DFT results

DFT-r2SCAN run on polar orthorhombic (Pca21) HfO2 with Sc on 3.12% of the cation sites and F on 1.56% of the anion sites, stress-free, one quasi-random Hf31ScO63F cell, single domain, axis 1 the long one and 3 along the polarization as counted from fluorite (remark: not checked against measurements) finished: elastic constant C11 = 386 GPa, elastic constant C22 = 413 GPa, elastic constant C33 = 408 GPa, elastic constant C23 = 132 GPa, elastic constant C13 = 110 GPa, elastic constant C12 = 146 GPa
DFT-PBEsol run on ZrO2:Mg (Pca2₁, 6.25% cation-site substitution, 3.12% of O sites vacant for charge balance), coherently strained (001) film, +2% biaxial, disorder represented by one Zr30Mg2O62 quasirandom cell, single ferroelectric domain, 1-axis long, 3-axis parallel to the fluorite-referenced polarization (remark: not checked against measurements) finished: elastic constant C11 = 231 GPa, elastic constant C22 = 324 GPa, elastic constant C33 = 331 GPa, elastic constant C23 = 106 GPa, elastic constant C13 = 73 GPa, elastic constant C12 = 69 GPa
DFT (LDA) run on titanium-doped Hf0.5Zr0.5O2 in the polar Pca2_1 phase, Ti on 6.25% of cation sites, coherently strained (001) film, +3% biaxial, disorder represented by one Hf15Zr15Ti2O64 quasirandom cell, single ferroelectric domain, 1-axis long, 3-axis parallel to the fluorite-referenced polarization (remark: not checked against measurements) finished: elastic constant C11 = 198 GPa, elastic constant C22 = 348 GPa, elastic constant C33 = 334 GPa, elastic constant C23 = 107 GPa, elastic constant C13 = 64 GPa, elastic constant C12 = 46 GPa
DFT-r2SCAN run on ZrO2:Cd (Pca2₁, 6.25% cation-site substitution, 3.12% of O sites vacant for charge balance), zero stress, single Zr30Cd2O62 SQS, single domain, axis 1 ∥ long axis, axis 3 ∥ P (fluorite reference) (remark: not checked against measurements) finished: elastic constant C11 = 327 GPa, elastic constant C22 = 351 GPa, elastic constant C33 = 359 GPa, elastic constant C23 = 124 GPa, elastic constant C13 = 107 GPa, elastic constant C12 = 131 GPa
DFT (LDA) run on ZrO2, polar orthorhombic phase (Pca21), (001)-oriented film, ε = -3% (biaxial), monodomain, x1 along the long cell axis, x3 along P referenced to fluorite (remark: not checked against measurements) finished: elastic constant C11 = 486 GPa, elastic constant C22 = 393 GPa, elastic constant C33 = 426 GPa, elastic constant C23 = 165 GPa, elastic constant C13 = 163 GPa, elastic constant C12 = 236 GPa
r2SCAN+rVV10 run on indium-doped wurtzite Al0.83Sc0.17N (8.33% of cation sites), stress-free, Al36Sc8In4N48 SQS supercell, one configuration, monodomain (remark: not checked against measurements) finished: elastic constant C11 = 333 GPa, elastic constant C12 = 144 GPa, elastic constant C13 = 122 GPa, elastic constant C33 = 284 GPa, elastic constant C44 = 101 GPa
DFT-r2SCAN run on wurtzite GaN co-doped with Ca (4.17% of cation sites) and Zr (4.17% of cation sites), stress-free, Ga44Ca2Zr2N48 SQS supercell, one configuration, monodomain (remark: not checked against measurements) finished: elastic constant C11 = 325 GPa, elastic constant C12 = 132 GPa, elastic constant C13 = 103 GPa, elastic constant C33 = 337 GPa, elastic constant C44 = 87 GPa
DFT-r2SCAN run on lanthanum-doped wurtzite Al0.75Sc0.25N (8.33% of cation sites), stress-free, Al32Sc12La4N48 SQS supercell, one configuration, monodomain (remark: not checked against measurements) finished: elastic constant C11 = 270 GPa, elastic constant C12 = 138 GPa, elastic constant C13 = 116 GPa, elastic constant C33 = 233 GPa, elastic constant C44 = 83 GPa
DFT-PBEsol run on wurtzite GaN, stress-free, single domain finished: elastic constant C11 = 344 GPa, elastic constant C12 = 128 GPa, elastic constant C13 = 93 GPa, elastic constant C33 = 382 GPa, elastic constant C44 = 91 GPa
DFT-PBEsol run on gadolinium-doped wurtzite AlN (4.17% of cation sites), stress-free, Al46Gd2N48 SQS supercell, one configuration, monodomain (remark: not checked against measurements) finished: elastic constant C11 = 353 GPa, elastic constant C12 = 134 GPa, elastic constant C13 = 110 GPa, elastic constant C33 = 329 GPa, elastic constant C44 = 103 GPa
DFT-r2SCAN run on polar orthorhombic (Pca21) HfO2 with Ca on 3.12% of the cation sites and compensating vacancies on 1.56% of the O sites, (001) film at 0% biaxial strain, one quasi-random Hf31CaO63 cell, single domain, axis 1 the long one and 3 along the polarization as counted from fluorite (remark: not checked against measurements) finished: elastic constant C11 = 373 GPa, elastic constant C22 = 399 GPa, elastic constant C33 = 398 GPa, elastic constant C23 = 130 GPa, elastic constant C13 = 111 GPa, elastic constant C12 = 144 GPa
DFT-r2SCAN run on scandium-doped wurtzite AlN (16.7% of cation sites), stress-free, Al40Sc8N48 SQS supercell, one configuration, monodomain finished: elastic constant C11 = 352 GPa, elastic constant C12 = 144 GPa, elastic constant C13 = 122 GPa, elastic constant C33 = 287 GPa, elastic constant C44 = 111 GPa